DFT results

HISS+SOC run on Ga3Al2PSb4(11-20) surface in R3m, d_slab = 6.4 Å finished: calculated smallest direct gap = 0.911 eV
hybrid DFT (HSE06) run on NaLi2AgI4(1 0 0) surface in I-42m, d_slab = 16.5 Å finished: calculated smallest direct gap = 3.567 eV